Calculated properties

Within PBEsol on rescaled r2SCAN geometries, an extra F atom in amorphous WN (in one cell, at the most stable site, with nearby atoms W 2.22, W 2.25, W 2.26, N 2.48 Å away, without zero-point energy) (remark: not checked against measurements; a cell of the glass isn't fully settled; a most stable site has a host atom moved to another place, and a lower one may have been missed; a learned potential made the glass) is found to have a solution energy per atom at the most stable site relative to F$_{2}$ gas of -2.60 eV.

an excess argon atom in a-WSi$_{2}$ (in one cell, at the most stable site, with nearby atoms Si 2.71, Si 2.84, Si 2.91, Si 2.97, Si 3.05, Si 3.07, Si 3.14, Si 3.21, Si 3.21, Si 3.25, Si 3.31, W 3.38, W 3.44, W 3.45, W 3.49, W 3.60, W 3.70, W 3.94 Å away, without zero-point energy) was studied in r2SCAN meta-GGA (remark: not checked against measurements; a site's energy may be too low, if the glass itself settled; a most stable site has a host atom moved to another place, and a lower one may have been missed; a learned potential made the glass), where its E$_{sol}$ at the most favorable site per atom, from gaseous Ar equals 4.11 eV.

an extra F atom in amorphous Ru80P20 (mean over cells, without zero-point energy) was studied in PBEsol on rescaled r2SCAN geometries (remark: not checked against measurements; a most stable site has a host atom moved to another place, and a lower one may have been missed; a learned potential made the glass), where its solution energy per atom at the most stable site relative to F$_{2}$ gas equals -0.54 eV.

Within PBEsol on rescaled r2SCAN geometries, an excess bromine atom in a-Ti$_{42}$Si$_{8}$N$_{50}$ (mean of the supercells, without zero-point correction) (remark: not checked against measurements; the glass itself settled at a site, which makes this unsure; a most stable site has a host atom moved to another place, and a lower one may have been missed; a cell of the glass isn't fully settled; a site's energy may be too low, if the glass itself settled; a learned potential made the glass) is found to have a solution energy per atom at the most stable site relative to Br$_{2}$ gas of -1.46 eV.

an excess fluorine atom in a-Ti$_{35}$Al$_{15}$N$_{50}$ (in one cell, at the most stable site, with nearby atoms Al 1.77, Ti 2.05, Al 2.61 Å away, without zero-point energy) was studied in RPBE on rescaled r2SCAN geometries (remark: not checked against measurements; a most stable site has a host atom moved to another place, and a lower one may have been missed; a learned potential made the glass), where its solution energy per atom at the most stable site relative to F$_{2}$ gas equals -4.98 eV.

an excess hydrogen atom in a-Ti$_{42}$C$_{17}$N$_{41}$ (in one cell, at the most stable site, with nearby atoms C 1.10, N 2.11, N 2.48 Å away, without zero-point energy) was studied in r2SCAN meta-GGA (remark: not checked against measurements; a learned potential made the glass), where its solution energy per atom at the most stable site relative to H$_{2}$ gas equals -0.54 eV.

an excess argon atom in a-Ru$_{50}$Ta$_{50}$ (in one cell, at the most stable site, with nearby atoms Ta 2.47, Ta 2.49, Ru 2.60, Ta 2.70, Ta 3.08 Å away, without zero-point energy) was studied in PBEsol on rescaled r2SCAN geometries (remark: not checked against measurements; a learned potential made the glass), where its E$_{sol}$ at the most favorable site per atom, from gaseous Ar equals 6.03 eV.

Within PBEsol on rescaled r2SCAN geometries, an excess oxygen atom in a-W$_{64}$B$_{20}$N$_{16}$ (one simulation cell, energetically preferred site, four W atoms at 2.01, 2.04, 2.08 and 2.11 Å, ZPE neglected) (remark: not checked against measurements; a learned potential made the glass) is found to have an energy change per atom on dissolving from triplet O$_{2}$ gas into the most stable site of -2.43 eV.

an excess carbon atom in a-WN (mean of the supercells, without zero-point correction) was studied in PBEsol on rescaled r2SCAN geometries (remark: not checked against measurements; a most stable site has a host atom moved to another place, and a lower one may have been missed; a cell of the glass isn't fully settled; a learned potential made the glass), where its heat of solution per atom at the most favorable site, relative to diamond equals 0.12 eV.